| Formula | System | Theory | Lattice thermal conductivity (a) [W/(m K)] | Lattice thermal conductivity (b) [W/(m K)] | Lattice thermal conductivity (c) [W/(m K)] |
|---|---|---|---|---|---|
| M'-type terbium tantalate | at 300 K | DFT-r2SCAN | 8.1 | 5.3 | 8.2 |